DFT results

According to LAK, ordered AgAl₀.₂₅Ga₀.₇₅O₂ [#166] (remark: doubtful: it includes the strain energy of another functional's geometry) has an energy of mixing from AgGaO2 and AgAlO2 in the R-3m structure of 5.376 meV/atom.